gas-phase reaction MoCl4 → MoCl3 + Cl / a collision-limit estimate on PBE0-D3(BJ) with Lindemann falloff (remark: not checked against measurements) / log10 of an upper bound on the rate constant in s⁻¹ at 300 °C, in 100 Pa of N2: -14.2
amorphous In-Ga-Zn-O (In:Ga:Zn = 2:1:2), In atom (bonded to 5 O; 3.79 Å from the defect) at interstitial H (charge +1; as a hydroxyl; nearest metals Zn at 2.4 Å, In at 2.5 Å, Ga at 2.5 Å, Ga at 2.5 Å and Zn at 2.6 Å) / r²SCAN (remark: not checked against measurements; a learned potential made the glass; without the cell's charged background, about 0.2 eV higher per unit of positive charge; with the core hole its sign may differ) / initial-state In 1s core-level shift (CLS) from the mean In binding energy in the defect-free film: -0.18 eV / initial-state ΔBE(In 1s) vs. the same atom without the defect: -0.03 eV
amorphous In-Ga-Zn-O (In:Ga:Zn = 1:3:2), O atom (bonded to 1 In, 1 Ga and 1 Zn; 3.12 Å from the defect) at an O vacancy holding one H (charge +1; as H on metal; the missing O was bonded to 1 In, 1 Ga and 2 Zn; nearest metals Ga at 1.7 Å, Zn at 2.1 Å, Zn at 2.3 Å, In at 2.8 Å and Ga at 3.5 Å) / r²SCAN (remark: not checked against measurements; a learned potential made the glass; without the cell's charged background, about 0.2 eV higher per unit of positive charge; with the core hole its sign may differ) / initial-state O 1s core-level shift (CLS) from the mean O binding energy in the defect-free film: 0.31 eV / initial-state ΔBE(O 1s) vs. the same atom without the defect: 0.30 eV
gas-phase dissociative electron attachment e⁻ + Ta(NtBu)F2 → Ta(NtBu)F⁻ + F / r2SCAN-D4//ωB97X-D3(BJ) (remark: not checked against measurements) / 0 K thermochemical limit for the reaction: 5.56 eV
Al2Lu (Fd-3m), antisite disorder, long-range order parameter 0.01, where 1 is ordered and 0 random, atoms at rest, averaged over directions / LDA + Kubo-Greenwood on PBEsol geometries (remark: not checked against measurements; the lattice partly rebuilt itself on relaxing; a cell changed shape, which a film might not allow) / residual resistivity ρ0: 123 μΩ cm
reaction W(CO)6* + O* → W(CO)5* + CO2* on the W(110) surface / optB88-vdW//rev-vdW-DF2 (remark: this method puts whole depositions too far uphill) / ΔE_rxn (species adsorbed separately): -3.72 eV
Ge–Sn bond cleavage in GeH2(OH)-SnH3 (a cluster model of GeSn) by HF2⁻ in aqueous solution, microsolvated by 3 additional H2O, c(etchant) = 1 mol/L, direct path without an adduct / ωB97M-V/SMD//B3LYP-D4 (remark: this method missed its lab check) / in vacuo electronic energy contribution to the free energy of activation at 25 °C: -49.1 kJ/mol / implicit-solvent correction to the activation free energy at 25 °C: 97.7 kJ/mol / contribution of the zero-point energy change to the free energy of activation at 25 °C: 2.4 kJ/mol / thermal enthalpy contribution to the Gibbs free energy of activation at 25 °C: -1.5 kJ/mol / activation entropy term −TΔS‡ at 25 °C: 56.0 kJ/mol
CoCl2⁻ formation by electron attachment to gas-phase CoHCl2 with loss of a neutral hydrogen atom / r2SCAN-D4//ωB97X-D3(BJ) (remark: not checked against measurements) / 0 K thermochemical limit for the reaction: -0.95 eV
the aqueous cleavage of the Si-N bond of Si(OH)-NH at a corner of the cage Si4(NH)6, whose other corners bear H (a cluster model of silicon nitride) by HF2⁻, 3 further explicit waters, etchant at 1 mol/L, direct path with no adduct / r2SCAN-D4/SMD//B3LYP-D4 (remark: this method missed its lab check; ωB97M-V's Si-N barriers are far below those from measured etch rates) / overall free-energy barrier ΔG‡ (25 °C, largest climb from the reactants or any earlier minimum): 27.7 kJ/mol / log10 of the per-bond transition state theory rate in s⁻¹ at 25 °C in 1 M etchant: 7.9
SiMe3(NHSiMe3) adsorbed on bare Pt(111), coverage 0.94 per nm², reacted: split into Si2C5H16N (on Pt) and CH3 (on Pt), 1 Si-C bond opened / vdW-DF2 (remark: the same calculation in r2SCAN+rVV10 missed its lab check; other products may be lower) / ΔE_ads, reactive, from the gas phase (exothermic < 0): -1.30 eV
m-ZrO2, Ru_i migration, path: the lowest for long-range travel within one plane, charge +1 / HSE (remark: a rival form or path lies close; not checked against measurements) / migration volume ΔVm = ∂Em/∂P: 2.4 Å3
an isolated pair of neutral He and Be atoms, lowest electronic state found, relative to the separate atoms / scalar-relativistic ωB97M-V (remark: not checked against measurements) / potential energy of interaction with the atoms 2 Å apart: 0.504 eV / potential energy of interaction with the atoms 2.2 Å apart: 0.312 eV / potential energy of interaction with the atoms 2.4 Å apart: 0.188 eV / potential energy of interaction with the atoms 2.6 Å apart: 0.110 eV / potential energy of interaction with the atoms 2.8 Å apart: 0.062 eV / potential energy of interaction with the atoms 3 Å apart: 0.033 eV
polar orthorhombic (Pca21) ZrO2 with La on 6.25% of the cation sites and compensating vacancies on 1.56% of the O sites, (001) film at +3% biaxial strain, one quasi-random Zr30La2O63 cell / GGA-PBEsol (remark: not checked against measurements) / a: 5.443 Å / b-axis length: 5.228 Å / c-axis length: 5.031 Å
a-Si2N2O, reaction Si-O + HF → Si-F + H-O of one molecule with one Si-O bond, scission of one 1.63 Å bond chosen for its low-lying transition state, with 3 O and 1 N around the attacked silicon and 2 Si subtending 120° at the leaving oxygen / transition-state theory on r2SCAN+rVV10 (remark: not checked against measurements; a learned potential made the glass; the attacked bond doesn't fully break; no tunnelling or back reaction) / decadic logarithm of the kinetic prefactor in s⁻¹ with the zero-point vibrational term at 900 °C: 12.6
interstitial N2 in amorphous Ga-Zn-O (Ga:Zn = 1:1), molecular N2, no metal in the first coordination shell of either N, defect in the 0 state / r²SCAN (remark: a learned potential made the glass) / r(N–N): 1.094 Å / highest harmonic wavenumber of the defect with the host atoms frozen: 2393 cm-1 / average partial charge of that nitrogen from Bader analysis: -0.03 e
NiSi (Pnma), Cu on Si's site / r²SCAN / Ω_rel (supercell size: 192 sites): -0.7 Å3 / d_min(defect–Ni): 2.40 Å / off-center displacement of the Cu defect atom: 0.07 Å / Bader charge of the Cu defect atom: 0.05 e
amorphous In-Ga-Zn-O (In:Ga:Zn = 2:1:1), O atom (bonded to 2 In and 1 Zn at 1.95 to 2.16 Å), defect-free, melt-quenched sample 3 / r²SCAN (remark: such values missed their lab check; a learned potential made the glass) / ¹⁷O quadrupole coupling C_Q (eQV_zz/h): 2.13 MHz / quadrupolar asymmetry parameter ηQ: 0.18
Ir(111) with 3.9 Cl/nm² on the terrace, etch step *IrCl3 + *Cl → IrCl4(g) (the Ir is an adatom, and takes Cl from the terrace), 1.02 nm^2 surface supercell / RPBE//r2SCAN+rVV10 (remark: not checked against measurements; the open-shell product is less sure) / reaction energy including product desorption: 2.39 eV / energy change on desorption of the gaseous product: 1.96 eV / E_des (from the most stable adsorbed form found): 2.21 eV
reaction AlH(N(CH3)2)2* → Al(N(CH3)2)2* + H* on Al-terminated Al3Ta(110) / rev-vdW-DF2 (remark: this method missed its lab check; no saddle was found on the path; the top lies below the separated reactants or products) / barrier along the proposed path, relative to the adsorbed reactant: 0.72 eV / highest energy on the proposed pathway, relative to the vapor-phase reactant: -2.31 eV
amorphous In-Ga-Zn oxide (In:Ga:Zn = 1:3:6), Zn atom (bonded to 4 O; 2.79 Å from the defect) at an O vacancy holding one H (charge -1; as H on metal; the missing O was bonded to 1 In and 2 Zn; nearest metals Zn at 1.8 Å, In at 2.1 Å, Zn at 2.8 Å, Zn at 2.8 Å and Zn at 3.0 Å) / r²SCAN (remark: such values missed their lab check; a learned potential made the glass; it may ionize in a larger cell; metals trap two of the electrons, and in HSE06 such forms are almost never as stable as charge +1) / ⁶⁷Zn quadrupolar coupling constant C_Q: 17.1 MHz / quadrupolar asymmetry parameter ηQ: 0.17
AlH(N(CH3)3)* decomposition to AlH* and N(CH3)3* over Ru(0001) / r2SCAN+rVV10//rev-vdW-DF2 (remark: this method puts whole depositions too far uphill) / ΔE_rxn (species adsorbed separately): 0.47 eV
clean Cu(100) surface after uptake of 3.9 H atoms/nm², removal of one surface atom as Cu(g), 1.01 nm^2 surface supercell / r2SCAN+rVV10 (remark: not checked against measurements; an upper bound) / energy of removal at the most favourable site found, using surface ligands where any are needed: 4.41 eV
ZnO (wurtzite, P6_3mc), (0001) film, +1% biaxial strain, homogeneous polarization switching via the h-BN-like structure / GGA-PBEsol / spontaneous polarization Ps (half the switched charge along c): 81.5 μC/cm²
substrate-free HfO2 film with a thickness of 2 cation layers, cut parallel to the (001) plane of the polar Pca21 crystal, 2 H2O added per 26 Å² cell on each of the two surfaces, polar c axis, (+) and (−) faces those of the as-cut slab / one-shot HSE06 on r2SCAN+rVV10 orbitals and geometries (remark: not checked against measurements) / parent bulk phase energy with the monoclinic (P21/c) bulk set to zero: 71.9 meV per cation